DFT results

- BaPt2Si2 [C2/c]: r2SCAN meta-GGA bare intraband plasma frequency ħω_p 2.82 eV, smallest principal Drude plasma energy ħω_p 2.38 eV, energy of the lowest plasmon mode 12.97 eV, absorptance averaged over the solar spectrum in the opaque limit 52 %, VLT (10 nm film) 33 %, hyperbolic bandwidth 0.00 eV
- Sc3AuAl3Ge2 [P-62m]: r2SCAN meta-GGA bare intraband plasma frequency ħω_p 3.19 eV, smallest principal Drude plasma energy ħω_p 2.05 eV, energy of the lowest plasmon mode 15.53 eV, absorptance averaged over the solar spectrum in the opaque limit 46 %, VLT (10 nm film) 21 %, hyperbolic bandwidth 0.00 eV
- Pd5Cu4Ag [P4/mmm]: r2SCAN meta-GGA bare intraband plasma frequency ħω_p 5.50 eV, smallest principal Drude plasma energy ħω_p 4.73 eV, localized surface plasmon resonance quality factor −ε1/ε2 at 633 nm 0.43, absorptance averaged over the solar spectrum in the opaque limit 36 %, VLT (10 nm film) 27 %, hyperbolic bandwidth 0.00 eV
- Nb4SnC2N [P-6m2]: r2SCAN meta-GGA bare intraband plasma frequency ħω_p 4.92 eV, smallest principal Drude plasma energy ħω_p 2.87 eV, energy of the lowest plasmon mode 19.13 eV, absorptance averaged over the solar spectrum in the opaque limit 41 %, VLT (10 nm film) 23 %, hyperbolic bandwidth 0.00 eV
- SrLa2Ga4 [Immm]: r2SCAN meta-GGA bare intraband plasma frequency ħω_p 2.17 eV, smallest principal Drude plasma energy ħω_p 1.71 eV, energy of the lowest plasmon mode 12.15 eV, absorptance averaged over the solar spectrum in the opaque limit 48 %, VLT (10 nm film) 25 %, hyperbolic bandwidth 0.00 eV
- Ca3PdAl3Si2 [P-62m]: r2SCAN meta-GGA bare intraband plasma frequency ħω_p 3.36 eV, smallest principal Drude plasma energy ħω_p 2.83 eV, energy of the lowest plasmon mode 13.85 eV, absorptance averaged over the solar spectrum in the opaque limit 48 %, VLT (10 nm film) 21 %, hyperbolic bandwidth 0.00 eV
- Ca2Ir2Zn3 [C2/m]: r2SCAN meta-GGA bare intraband plasma frequency ħω_p 4.04 eV, smallest principal Drude plasma energy ħω_p 2.82 eV, energy of the lowest plasmon mode 11.59 eV, localized surface plasmon resonance quality factor −ε1/ε2 at 633 nm 0.52, absorptance averaged over the solar spectrum in the opaque limit 40 %, VLT (10 nm film) 37 %
- MgCoRuSn [F-43m]: r2SCAN meta-GGA bare intraband plasma frequency ħω_p 4.32 eV, energy of the lowest plasmon mode 18.26 eV, localized surface plasmon resonance quality factor −ε1/ε2 at 633 nm 0.24, absorptance averaged over the solar spectrum in the opaque limit 43 %, VLT (10 nm film) 29 %, mean interband ε″ (800–2500 nm) 29
- LaMgZn4 [P6/mmm]: r2SCAN meta-GGA bare intraband plasma frequency ħω_p 4.74 eV, smallest principal Drude plasma energy ħω_p 3.66 eV, energy of the lowest plasmon mode 12.50 eV, localized surface plasmon resonance quality factor −ε1/ε2 at 633 nm 0.03, absorptance averaged over the solar spectrum in the opaque limit 37 %, VLT (10 nm film) 23 %
- Rh3Pt3Zn2 [Pmmm]: r2SCAN meta-GGA bare intraband plasma frequency ħω_p 5.54 eV, smallest principal Drude plasma energy ħω_p 5.02 eV, energy of the lowest plasmon mode 20.32 eV, localized surface plasmon resonance quality factor −ε1/ε2 at 633 nm 1.1, absorptance averaged over the solar spectrum in the opaque limit 25 %, VLT (10 nm film) 21 %
- Mg3Zr2Ti2 [Cmmm]: r2SCAN meta-GGA bare intraband plasma frequency ħω_p 3.24 eV, smallest principal Drude plasma energy ħω_p 2.24 eV, energy of the lowest plasmon mode 12.10 eV, localized surface plasmon resonance quality factor −ε1/ε2 at 633 nm 0.33, absorptance averaged over the solar spectrum in the opaque limit 33 %, VLT (10 nm film) 14 %
- Pd4Zn3 [R-3]: r2SCAN meta-GGA bare intraband plasma frequency ħω_p 4.98 eV, smallest principal Drude plasma energy ħω_p 4.36 eV, localized surface plasmon resonance quality factor −ε1/ε2 at 633 nm 0.43, absorptance averaged over the solar spectrum in the opaque limit 35 %, VLT (10 nm film) 31 %, hyperbolic bandwidth 0.00 eV
- Y6Rh2Al [Immm]: r2SCAN meta-GGA bare intraband plasma frequency ħω_p 1.69 eV, smallest principal Drude plasma energy ħω_p 1.49 eV, energy of the lowest plasmon mode 11.97 eV, localized surface plasmon resonance quality factor −ε1/ε2 at 633 nm 0.04, absorptance averaged over the solar spectrum in the opaque limit 43 %, VLT (10 nm film) 24 %
- La2ZnSi [Fm-3m]: r2SCAN meta-GGA bare intraband plasma frequency ħω_p 3.82 eV, energy of the lowest plasmon mode 12.65 eV, absorptance averaged over the solar spectrum in the opaque limit 41 %, VLT (10 nm film) 20 %, mean interband ε″ (800–2500 nm) 34
- U2SnN2 [I4/mmm]: r2SCAN meta-GGA bare intraband plasma frequency ħω_p 2.95 eV, smallest principal Drude plasma energy ħω_p 1.09 eV, energy of the lowest plasmon mode 16.03 eV, absorptance averaged over the solar spectrum in the opaque limit 54 %, VLT (10 nm film) 28 %, hyperbolic bandwidth 0.14 eV
- Pd5Cu2Si [Pbam]: r2SCAN meta-GGA bare intraband plasma frequency ħω_p 4.00 eV, smallest principal Drude plasma energy ħω_p 3.62 eV, localized surface plasmon resonance quality factor −ε1/ε2 at 633 nm 0.43, absorptance averaged over the solar spectrum in the opaque limit 36 %, VLT (10 nm film) 27 %, hyperbolic bandwidth 0.00 eV
- Zr6IrPt [I4/mmm]: r2SCAN meta-GGA bare intraband plasma frequency ħω_p 4.09 eV, smallest principal Drude plasma energy ħω_p 3.72 eV, energy of the lowest plasmon mode 16.68 eV, localized surface plasmon resonance quality factor −ε1/ε2 at 633 nm 0.46, absorptance averaged over the solar spectrum in the opaque limit 35 %, VLT (10 nm film) 22 %
- Ba2Ir12Si7 [P-6]: r2SCAN meta-GGA bare intraband plasma frequency ħω_p 2.07 eV, smallest principal Drude plasma energy ħω_p 1.55 eV, absorptance averaged over the solar spectrum in the opaque limit 45 %, VLT (10 nm film) 23 %, hyperbolic bandwidth 0.00 eV, mean interband ε″ (800–2500 nm) 34
- Sc2PdGa3 [Fmmm]: r2SCAN meta-GGA bare intraband plasma frequency ħω_p 4.17 eV, smallest principal Drude plasma energy ħω_p 3.24 eV, energy of the lowest plasmon mode 13.72 eV, localized surface plasmon resonance quality factor −ε1/ε2 at 633 nm 0.11, absorptance averaged over the solar spectrum in the opaque limit 44 %, VLT (10 nm film) 30 %
- MoGa [P4/nmm]: r2SCAN meta-GGA bare intraband plasma frequency ħω_p 4.74 eV, smallest principal Drude plasma energy ħω_p 3.36 eV, energy of the lowest plasmon mode 18.90 eV, absorptance averaged over the solar spectrum in the opaque limit 47 %, VLT (10 nm film) 17 %, hyperbolic bandwidth 0.00 eV
- Sc2CuZn [P4/mmm]: r2SCAN meta-GGA bare intraband plasma frequency ħω_p 4.67 eV, smallest principal Drude plasma energy ħω_p 4.53 eV, energy of the lowest plasmon mode 13.13 eV, localized surface plasmon resonance quality factor −ε1/ε2 at 633 nm 0.03, absorptance averaged over the solar spectrum in the opaque limit 46 %, VLT (10 nm film) 40 %
- GdCu [Pm-3m]: r2SCAN meta-GGA bare intraband plasma frequency ħω_p 4.73 eV, energy of the lowest plasmon mode 12.36 eV, localized surface plasmon resonance quality factor −ε1/ε2 at 633 nm 0.47, absorptance averaged over the solar spectrum in the opaque limit 42 %, VLT (10 nm film) 45 %, mean interband ε″ (800–2500 nm) 30
- Ni2RuIr2 [Immm]: r2SCAN meta-GGA bare intraband plasma frequency ħω_p 5.99 eV, smallest principal Drude plasma energy ħω_p 5.25 eV, localized surface plasmon resonance quality factor −ε1/ε2 at 633 nm 0.72, absorptance averaged over the solar spectrum in the opaque limit 23 %, VLT (10 nm film) 10 %, hyperbolic bandwidth 0.00 eV
- Ti2RhPd2 [Cmcm]: r2SCAN meta-GGA bare intraband plasma frequency ħω_p 3.92 eV, smallest principal Drude plasma energy ħω_p 2.41 eV, energy of the lowest plasmon mode 11.17 eV, absorptance averaged over the solar spectrum in the opaque limit 48 %, VLT (10 nm film) 20 %, hyperbolic bandwidth 0.00 eV
- Sr2Ni4GeP3 [P4mm]: r2SCAN meta-GGA bare intraband plasma frequency ħω_p 4.49 eV, smallest principal Drude plasma energy ħω_p 3.18 eV, energy of the lowest plasmon mode 15.91 eV, localized surface plasmon resonance quality factor −ε1/ε2 at 633 nm 0.50, absorptance averaged over the solar spectrum in the opaque limit 43 %, VLT (10 nm film) 48 %
- MnNi6Sn [P-6m2]: r2SCAN meta-GGA bare intraband plasma frequency ħω_p 4.30 eV, smallest principal Drude plasma energy ħω_p 3.98 eV, energy of the lowest plasmon mode 13.75 eV, localized surface plasmon resonance quality factor −ε1/ε2 at 633 nm 0.47, absorptance averaged over the solar spectrum in the opaque limit 35 %, VLT (10 nm film) 24 %
- KNi2P2 [C2/m]: r2SCAN meta-GGA bare intraband plasma frequency ħω_p 3.27 eV, smallest principal Drude plasma energy ħω_p 0.53 eV, energy of the lowest plasmon mode 14.31 eV, localized surface plasmon resonance quality factor −ε1/ε2 at 633 nm 0.12, absorptance averaged over the solar spectrum in the opaque limit 57 %, VLT (10 nm film) 38 %
- Y2VB6 [P6/mmm]: r2SCAN meta-GGA bare intraband plasma frequency ħω_p 3.22 eV, smallest principal Drude plasma energy ħω_p 2.99 eV, energy of the lowest plasmon mode 19.25 eV, absorptance averaged over the solar spectrum in the opaque limit 54 %, VLT (10 nm film) 31 %, hyperbolic bandwidth 0.00 eV
- SrAg4Al4 [I4/m]: r2SCAN meta-GGA bare intraband plasma frequency ħω_p 3.39 eV, smallest principal Drude plasma energy ħω_p 2.88 eV, energy of the lowest plasmon mode 11.07 eV, localized surface plasmon resonance quality factor −ε1/ε2 at 633 nm 0.10, absorptance averaged over the solar spectrum in the opaque limit 39 %, VLT (10 nm film) 17 %
- CoRuAlSi [Pmmm]: r2SCAN meta-GGA bare intraband plasma frequency ħω_p 3.75 eV, smallest principal Drude plasma energy ħω_p 3.22 eV, energy of the lowest plasmon mode 23.46 eV, absorptance averaged over the solar spectrum in the opaque limit 50 %, VLT (10 nm film) 24 %, hyperbolic bandwidth 0.00 eV
- La2PtZn4Ga3 [P-4m2]: r2SCAN meta-GGA bare intraband plasma frequency ħω_p 4.31 eV, smallest principal Drude plasma energy ħω_p 4.18 eV, energy of the lowest plasmon mode 12.96 eV, localized surface plasmon resonance quality factor −ε1/ε2 at 633 nm 0.15, absorptance averaged over the solar spectrum in the opaque limit 38 %, VLT (10 nm film) 23 %
- Sr2PtSn6 [P-3m1]: r2SCAN meta-GGA bare intraband plasma frequency ħω_p 4.94 eV, smallest principal Drude plasma energy ħω_p 3.98 eV, energy of the lowest plasmon mode 12.74 eV, localized surface plasmon resonance quality factor −ε1/ε2 at 633 nm 0.22, absorptance averaged over the solar spectrum in the opaque limit 36 %, VLT (10 nm film) 21 %